First-principles data

formula, system, method, remark, result
glassy InGaZnO4, "O atom (bonded to 2 In and 1 Zn; to 3 In and 1 Zn without the defect; 1.89 Å from the defect) at interstitial H (charge +1; as a hydroxyl; nearest metals Zn at 2.5 Å, Zn at 2.5 Å, In at 2.6 Å, In at 2.8 Å and In at 3.1 Å)", LAK on r²SCAN geometries, such values missed their lab check; a learned potential made the glass; includes a lasting rearrangement of the glass, C_Q (e²qQ/h) of ¹⁷O 4.15 MHz
amorphous 2:1:1 indium-gallium-zinc oxide, "O atom (bonded to 3 In and 1 Zn; to 3 In without the defect; 3.01 Å from the defect) at an O vacancy holding one H (charge -1; as H on metal; the missing O was bonded to 1 In and 2 Ga; nearest metals Ga at 1.9 Å, In at 2.0 Å, Ga at 2.7 Å, Zn at 3.1 Å and Zn at 3.3 Å)", r²SCAN, "such values missed their lab check; a learned potential made the glass; it may ionize in a larger cell; metals trap two of the electrons, and in HSE06 such forms are almost never as stable as charge +1", C_Q (e²qQ/h) of ¹⁷O 2.46 MHz; EFG tensor asymmetry 0.36